Computed values

4H-SiC (space group P6₃mc, no. 186), S-N pair (S_C–N_C), charge-state-specific ground-state geometry by DD-r²SCAN (remark: not checked against measurements) => V_rel (q = 0) 9.7 Å3, strain derivative of the formation energy in charge state 0 under tensile biaxial strain in the (001) plane -316 meV/%, lowest slope of formation energy vs. tensile strain among defect orientations, uniaxial stress along [100], charge 0 -151 meV/%, maximum ∂E_form/∂ε over orientations, uniaxial tension along [100] with lateral relaxation, charge state 0 -77 meV/%
the reaction CH3NH* → CH3N* + H* on Al-terminated Ni2Al3(10-11) by optB88-vdW//rev-vdW-DF2 (remark: not checked against measurements) => reaction energy E_rxn, non-interacting separate adsorbates -0.11 eV
bare Ru(0001), ordered monolayer of the amine C18H39N (R-NH2 → RNH2*, R = octadecyl) by rev-vdW-DF2 (remark: this kind of calculation missed its lab check) => energetically most favorable coverage on a per-molecule basis (out of 3.97, 4.54 and 5.29) 3.97 molecules/nm²
Si(001) with an overlayer of Al₂O₃, Al atom (bonded to 5 O at 1.77 to 2.04 Å; 2.6 Å from the defect's centre; 2.0 Å into the amorphous Al2O3 from the interface) at an O vacancy with added 2 H (charge 0; 0.2 Å into the Si from the interface) in a stack by r²SCAN ΔSCF on HSE06 geometries (remark: atoms' shifts narrowly missed their lab check; one small model of the interface; includes a wider rearrangement of the stack; the frozen core made Al's shifts 12% off in test molecules) => Al 2p binding energy shift with respect to the same atom without the defect 0.08 eV
Ru(C₂H₅)Cl(CO)₃* → Ru(C₂H₄)Cl(CO)₃* + H* on Al/Ru-terminated RuAl(110) by r²SCAN+rVV10//rev-vdW-DF2 (remark: the same calculation in rev-vdW-DF2 missed its lab check; a ligand is bound by another atom than usual; the slab's lower magnetic state isn't used) => activation barrier relative to the adsorbed reactant 1.45 eV
amorphous In-Zn oxide (In:Zn = 5:1), O atom (bonded to 4 In at 2.17 to 2.30 Å), defect-free, quenched sample 6 by r²SCAN (remark: such values missed their lab check; a learned potential made the glass) => ¹⁷O QCC (C_Q) 3.45 MHz, η_Q 0.61
dissociation CH₃* → CH₂* + H* on the mixed Al/Sc-terminated Al₃Sc(111) surface precovered with 8.6 CH₃ per nm², periodic surface cell of 1.16 square nanometres by rev-vdW-DF2 (remark: not checked against measurements) => reaction energy E_rxn, non-interacting separate adsorbates -0.09 eV
monoclinic HfO2 (space group P21/c), Sc on Hf's site next to Y on Hf's site, charge -1, spin 1/2, about C1 symmetry, nucleus: O with 3 Hf at 2.04 to 2.18 Å, 2.7 Å from the atom with the most spin by DD-PBE0 on HSE06 geometries (remark: this charge is never the stable one) => ¹⁷O isotropic hyperfine coupling constant -9.95 MHz, anisotropic part b of the ¹⁷O hyperfine interaction (A∥ = a_iso + 2b) -9.36 MHz, Voronoi atomic spin population ρ 0.053 electrons
wurtzite AlN (space group P63mc), B on Al's site next to Si on Al's site, charge 0, C1 symmetry, atom: the defect's B, with 3 N as neighbours by r²SCAN => Einstein frequency along the stiffest axis (all other atoms fixed) 709 1/cm, Einstein-oscillator wavenumber ν̃_E for one atom vibrating along its second-stiffest axis in an otherwise rigid lattice 706 1/cm, single-atom vibrational frequency in the softest direction with all other atoms frozen 566 1/cm
near-interface V_O for SiO₂ on polar 4H-SiC faces, model 3, 2.7 Å into a-SiO₂ from interface 1, SiO₂/4H-SiC(0001) (Si face), 2 Si neighbors by HISS (remark: one site in one model; shallow levels aren't counted) => stable charge state q at E_F = E_V (4H-SiC) 2 e, q at E_F = E_CBM (4H-SiC) 0.00 e
2H-WS2 (space group P63/mmc), N on S's site next to a vacancy of S, 2H polytype, at the measured lattice, charge -1, C1 symmetry, local vibrational mode: the highest of 4, mainly a stretch of W-N by HSE06 => mode frequency (harmonic) 625 1/cm
wurtzite GaN (space group P6₃mc, no. 186), Pt replacing Ga, charge +1, spin 1, about Cs symmetry, nucleus: Ga with 4 N at 1.93 to 1.99 Å, 3.24 Å from the atom with the most spin, mean of 2 alike by DD-PBE0 on HSE06 geometries (remark: the ground state is unsure) => ⁶⁹Ga quadrupole coupling constant 15.8 MHz, Voronoi atomic spin population ρ 0.007 electrons
m-ZrO₂, S hopping between interstitial positions, path: the lowest for long-range travel within one plane, charge +2 by PBEsol (remark: not checked against measurements) => E_mig 2.50 eV
Al₄Sb₃As (space group P-43m, no. 215), Cu replacing Al, atomically ordered alloy by r²SCAN+rVV10 with HSE06 band edges (remark: this method missed its lab check) => most positive stable charge state 0.00 e, lowest thermodynamically stable charge state -2 e
aqueous cleavage of the Si-O bond of Si(OH)2-O in the ring Si(OH)2O(SiH2O)3 (a cluster model of SiO2) by HF with HCl, associative route in 1 M pre-associated etchant with 3 extra explicit solvent waters by PBE0-D3(BJ)/SMD//B3LYP-D4 (remark: this method missed its lab check; in ωB97M-V/SMD it lies below a neighboring minimum, so is no barrier from that side) => Gibbs energy ΔG of transition state 3 (hydrogen transfer step) with respect to infinitely separated reactants at 25 °C 48.5 kJ/mol, ΔG_TS4 relative to the sum of the isolated reactants (Si-O scission, T = 25 °C) 48.5 kJ/mol
slab model of the orthorhombic Pbcn Hf₀.₅Zr₀.₅O₂ (100) surface (free-standing, 6 cation layers), indexing cell: 4.9 × 5.7 × 5.2 Å, cation order: alternating Hf/Zr planes, H₂O coverage: 2 per 30 Å² cell on each face by r²SCAN+rVV10 (remark: this method missed its lab check; the bare film is only metastable) => E_ads per H₂O on the clean slab (negative if exothermic) -2.108 eV